Within RPBE//rev-vdW-DF2, Al(CH3) on Mo(321) (remark: the same calculation in rev-vdW-DF2 missed its lab check) is found to have a formation energy referenced to solid Al and gas-phase CH4 and H2 of -0.65 eV. interstitial Cl in amorphous InGaZnO4 (cooling rate of 270 × 10¹² K/s) (form at this site for q = -1: chloride ion, bonds: Cl–Zn 2.34 Å and Cl–In 2.53 Å, E_C − E_F = 0 eV, reference: ½Cl2) was studied in r2SCAN (remark: a learned potential made the glass; not checked against measurements; one site in one model), where its E^f (q = -1) equals -1.21 eV. Cl interstitial in an amorphous In-Ga mixed oxide (In:Ga = 2:1 by moles of metal) (averaged across sites, E_F at the CBM, relative to half the Cl2 energy) was studied in HISS (remark: a learned potential made the glass; not checked against measurements), where its E^f (q = -1) equals -1.02 eV. CH3NCH on Ru(0001) was studied in rev-vdW-DF2 (remark: this method missed its lab check), where its formation energy relative to CH4(g), NH3(g) and H2(g) equals 1.23 eV. Within optB88-vdW//rev-vdW-DF2, Al(EtCp)(CH3) adsorbed on Al/Ir-terminated IrAl(110) (remark: the same calculation in rev-vdW-DF2 missed its lab check) is found to have a formation energy referenced to solid Al and gas-phase CH4 and H2 of 4.41 eV. Within r2SCAN, O vacancy in the vicinity of the a-SiO2/a-Al2O3 interface (2.6 Å into the amorphous Al2O3 from interface 1, site bonded to 3 Al, E_F at the VBM of amorphous Al2O3, vs. O2 molecules) (remark: one site in one model; not checked against measurements) is found to have a defect formation energy E_f for q = +1 of 2.99 eV, a defect formation energy E_f for q = 0 of 6.10 eV and a defect formation energy E_f for q = -1 of 11.15 eV. interstitial oxygen near the Si4O5N2/Si(001) heterointerface (0.5 Å into the amorphous Si4O5N2 from interface 2, bonded to 2 Si at charge 0, Fermi level at the VBM of Si, against O2 molecules) was studied in r2SCAN (remark: one site in one model; the defect moves or rebonds away from this site; not checked against measurements), where its defect formation energy E_f for q = 0 equals -4.06 eV. CH2CHCH adsorbed on Ni(111) was studied in r²SCAN+rVV10//rev-vdW-DF2 (remark: the same calculation in rev-vdW-DF2 missed its lab check), where its formation energy w.r.t. CH4(g) + H2(g) equals 2.77 eV. O interstitial in an amorphous In-Ga mixed oxide (In:Ga = 3:1 by moles of metal) (site whose q = 0 relaxed structure is a peroxide, cation distances 1.90 Å (Ga), 2.24 Å (In) and 2.45 Å (In) for one O, 2.18 and 2.28 Å (both In) for the other, n-type limit with E_F at the CBM, ½O2 reservoir) was studied in r2SCAN (remark: a learned potential made the glass; not checked against measurements, and a related check on crystals missed; one site in one model), where its E^f (q = 0) equals 0.79 eV and its E^f (q = -2) equals -0.17 eV. Within r2SCAN, nitrogen substituting for oxygen in amorphous gallium zinc oxide with Ga:Zn = 1:2 (parent site O, CN = 4: Ga 1.92 Å, Zn 1.96 Å, Zn 1.99 Å, Zn 2.09 Å, Fermi level: CBM, references: ½N2, ½O2) (remark: a learned potential made the glass; not checked against measurements, and a related check on crystals missed; a single hole may be bound too weakly; one site in one model) is found to have an E^f (q = 0) of 4.34 eV. Within HSE06, O interstitial in an amorphous Ga-Zn mixed oxide (Ga:Zn = 1:5 by moles of metal) (site relaxing to a peroxide at q = 0, d(O–Zn) = 2.03, 2.04 Å on the first O and 1.90, 2.16 Å on the second, E_F = E_CBM, μ_O = ½E(O2)) (remark: a learned potential made the glass; not checked against measurements, and a related check on crystals missed; a single hole may be bound too weakly; one site in one model) is found to have an E^f (q = -1) of -0.38 eV. Within HISS, Cl at an interstitial site in a-In2O3 (three-coordinate chloride site when q = -1, r(In–Cl) = 2.58, 2.60 and 2.96 Å, E_C − E_F = 0, ½Cl2 reference state) (remark: a learned potential made the glass; not checked against measurements; one site in one model) is found to have an E^f (q = -1) of -0.61 eV. CH3CHC/TaSi2(10-12) (Si-terminated) was studied in r²SCAN+rVV10//rev-vdW-DF2 (remark: the same calculation in rev-vdW-DF2 missed its lab check), where its formation energy w.r.t. CH4(g) + H2(g) equals 2.57 eV. Co(tmeda) adsorbed on Co/Si-terminated CoSi(100) (tmeda: tetramethylethylenediamine) was studied in r²SCAN+rVV10//rev-vdW-DF2 (remark: the same calculation in rev-vdW-DF2 missed its lab check; the slab's lower magnetic state isn't used), where its ΔE_f [Co(s), CH4(g), NH3(g), H2(g) reference] equals 5.20 eV. Within optB88-vdW//rev-vdW-DF2, CH2CH adsorbed on Rh(111) precovered with 4.0 CH per nm² (1.01 nm² cell) (remark: the same calculation in rev-vdW-DF2 missed its lab check on clean surfaces) is found to have a formation energy w.r.t. CH4(g) + H2(g) of 1.70 eV and a ΔE_ads relative to the clean surface (positive = weaker adsorption) of 0.07 eV. H interstitial in an amorphous In-Zn mixed oxide (In:Zn = 5:1 by moles of metal) (averaged across sites, E_F at the CBM, relative to half the H2 energy) was studied in HSE06 (remark: a learned potential made the glass; not checked against measurements), where its E^f (q = +1) equals -1.30 eV and its formation energy E_form at net charge -1, using only hydride-type structures at net charge -1 equals 1.52 eV.